Calculated properties

Within PBE+D3(BJ), a two-dimensional (2D) nanosheet of ordered InSe0.5S0.5 (space group No. 8) (number of layers: 2) is found to have an E_vac − E_VBM of 5.8 eV.
Within DFT (LDA), a sheet of HfSSe (space group P2/m) (1 layer) is found to have an E_vac − E_VBM of 5.9 eV.
Within DFT-PBE, the (11-20) facet of Cd2HgS2Te (space group No. 156) (4.3 Å thick layer) is found to have an E_vac − E_VBM of 5.6 eV.
In the lab, SnO (P4/nmm) shows an ionisation energy of 4.65 eV (film, p-type, measured in air, photoelectron spectroscopy in air). A two-dimensional (2D) nanosheet of α-tin(II) oxide (space group No. 129) (number of layers: 3) was studied in rVV10, where its E_vac − E_VBM equals 4.5 eV.